Calculated properties

## the reaction Hf(CH3O)(MeCp)2N* + H* → Hf(MeCp)2N* + CH3OH* on Hf/N-terminated HfN(100)
rev-vdW-DF2 results
remark: a much lower path may exist
TS Hf···O distance (bond cleavage): 2.74 Å
O-H bond length in the transition state (forming bond): 1.17 Å
magnitude of the TS imaginary frequency with the slab atoms held fixed: 837 cm-1
Bader charge on the adsorbate in the transition state (net): -0.79 e
ZPE difference between transition state and initial state: 0.02 eV